| Formula | Space group | System | Theory | Remark | Result |
|---|---|---|---|---|---|
| TiAl (titanium aluminide) | P4/mmm | indices of the four-atom cell | PBEsol on rescaled r2SCAN geometries | not checked against measurements | bulk ballistic conductance per unit area along [11-2] at room temperature 0.840 ×10¹⁵ S/m² |
| a-InGaZnO4:F_i | - | at a site where it rests at charge -1 as a fluoride ion, with F bonded to Zn at 1.99 Å, Zn at 2.08 Å, Zn at 2.44 Å, Fermi level at the conduction band minimum, against ½F2 | HISS | a learned potential made the glass; not checked against measurements; one site in one model | formation energy of the defect in the -1 charge state -3.62 eV |